Computed values

Q: What does r²SCAN give for magnesium metasilicate (No. 20)?
A: The calculated VBM–CBM gap is 5.4 eV.
Experimentally, MgSiO3 (enstatite, Pbca) has a band gap of 8.8 eV (300 K, normal-incidence specular reflectance).

Task: estimate the r²SCAN result for the (10-10) surface of CaAcNi4 (P63mc) (no spin).
Answer: surface energy σ 0.8 J m-2

Task: estimate the r²SCAN result for Co2NiAl3 (Cmcm).
Answer: ρ_calc 6.16 g/cm³, energy above the convex hull of competing phases 5 meV atom⁻¹, cohesive energy (E_coh) 4.73 eV/atom and total DOS at the Fermi energy 0.28 per eV per atom

Q: What does HSE give for Al23O27N5 (R3m)?
A: The calculated VBM–CBM gap is 5.8 eV.
Experiment gives Al23O27N5 (spinel, Fd-3m) a band gap of 6.2 eV.

Task: estimate the r²SCAN result for BaPr4Ni5 (Cmcm).
Answer: formation energy from the elements -0.2 eV/atom

Q: What does r²SCAN give for Li4Al4Si4H (No. 160)?
A: The ρ_calc is 1.98 g/cm³, the cohesive energy (E_coh) is 3.32 eV/atom and the total DOS at the Fermi energy is 0.183 per eV per atom.

Q: What does GGA-PBE give for LaAuGe (No. 186)?
A: The net magnetic moment μ is 0.0 μ_B/atom.

Q: What does r²SCAN give for thenardite-type cadmium orthosilicate?
A: The net magnetic moment μ is 0.0 μ_B/atom.

Q: What does r²SCAN give for the CaYGe3(001) surface (No. 71)?
A: The surface energy σ is 0.5 J m-2.

Task: estimate the GGA-PBE result for K3Cu4Se4 (No. 10).
Answer: formation energy from the elements -0.6 eV/atom

Q: What does r²SCAN give for the Ca2Pd3Ge(0001) surface (No. 166) (terminated at a different atomic plane)?
A: The surface energy σ is 1.1 J m-2.

Task: estimate the r²SCAN+rVV10 result for ThOI2 (No. 63).
Answer: net magnetic moment μ 0.0 μ_B/atom

Q: What does r²SCAN give for Y2PaPO4 (No. 166)?
A: The net magnetic moment μ is 0.0 μ_B/atom.

Q: What does r²SCAN+D4 give for Mo2O5Cl2 (No. 12)?
A: The formation energy from the elements is -1.8 eV/atom.

Task: estimate the r²SCAN result for the lanthanum nitride(010) surface (No. 44).
Answer: surface energy σ 0.7 J m-2

Q: What does r²SCAN+rVV10 give for the (11-1) surface of CoIrCl6 (C2/c) (no spin)?
A: The ionization potential (IP) is 7.0 eV.

Q: What does r²SCAN+rVV10 give for the (001) surface of Ca2HfZrSb2 (P-4m2)?
A: The surface energy σ is 0.6 J m-2.

Task: estimate the r²SCAN result for ThRuIn (No. 62).
Answer: formation energy from the elements -0.5 eV/atom

Task: estimate the r²SCAN+rVV10 result for the K2Na3(N3)5(001) surface (No. 12).
Answer: surface energy σ 0.6 J m-2

Q: What does r²SCAN give for A15 Nb3Si (No. 223)?
A: The net magnetic moment μ is 0.0 μ_B/atom.

Task: estimate the r²SCAN result for TiRe4OsN2 (No. 187).
Answer: ρ_calc 17.38 g/cm³, energy above the convex hull of competing phases 46 meV atom⁻¹, cohesive energy (E_coh) 7.09 eV/atom and total DOS at the Fermi energy 0.40 per eV per atom

Q: What does r²SCAN give for UReO6 (Pnma)?
A: The net magnetic moment μ is 0.0 μ_B/atom.

Q: What does VASP (LDA) give for {Lu9Y3}[Al8](Al12)O48:Ce?
A: The host lattice parameter is 11.772 angstrom and the emission energy is 2.466 eV.

Task: estimate the r²SCAN result for V2Co2B6H (No. 38).
Answer: net magnetic moment μ 0.0 μ_B/atom